When EuGeSi3O9 (P-6c2) is calculated with PBE+U, the magnetic moment per atom is 0.50 μ_B/atom. When cubic HfIn$_3$N$_4$ (#221) (cell parameters taken from HfSc$_3$N$_4$) is calculated with PBEsol, the density of states within about 0.2 eV of the Fermi energy is 0.249 states/eV per atom. We ran PET-OMAD-S (machine-learned potential) on rhombohedral HfTaC$_2$ (#166) and found that its mean atomic volume is 11.5 Å³/atom. We ran PBE on tetragonal ordered Mg$_{0.5}$Zn$_{0.5}$O (#123) and found that its mean atomic volume is 9.9 Å³/atom. We ran SevenNet-0 (machine-learned potential) on zinc-blende SiGe (F-43m) and found that its arithmetic mean of the Voigt and Reuss shear moduli is 31.46 GPa, its VRH Young's modulus is 83.07 GPa, its C$_{11}$ is 114.2 GPa, its C$_{12}$ is 58.28 GPa and its C$_{44}$ is 34.03 GPa. When monoclinic aluminium niobate (#12) (biaxially strained by +4.5% in the (100) plane, cell otherwise fixed) is calculated with PBE, the computed min. direct gap is 3.607 eV. When rhombohedral Ge$_2$BiSbSe$_5$ (#160) is calculated with LDA, the wavenumber of the lowest-lying optical phonon at the Brillouin zone centre (negative if imaginary) is 30.39 cm^-1. When IrO2 (P42/mnm) (-1% uniaxial strain along [001]) is calculated with PET-OMAD-S (machine-learned potential), the wavenumber of the lowest-lying optical phonon at the Brillouin zone centre (negative if imaginary) is 163.6 cm^-1. We ran PBE on cubic Zn$_3$S$_4$ (#227) (cell parameters taken from Co$_3$S$_4$) and found that its density of states within about 0.4 eV of the Fermi energy is 0.515 states/eV per atom. We ran PBEsol on Ba2FeSnO6 (P4/mmm, no. 123) (-2.25% strain along the [001] axis, no transverse cell relaxation) and found that its mean nearest-neighbor separation is 2.110 Å, its shortest Sn–X distance (X in the first shell) is 2.026 Å and its largest Sn–ligand distance in the first coordination shell is 2.068 Å. When BaCaZr2O6 (P4/mmm) is calculated with r2SCAN, the mean atomic volume is 14.4 Å³/atom. We ran PET-OMat-S (machine-learned potential) on R8 silicon (#148) and found that its shear sound speed (polycrystalline) is 4.643 km s⁻¹ and its Debye temperature (elastic) is 580.4 K. As measured, Si (cubic, Fd-3m) has a transverse speed of sound of 5.344 km/s (0 K). As measured, Si (phase not stated) has a Debye temperature of 658 K (1 to 100 K, calorimetric).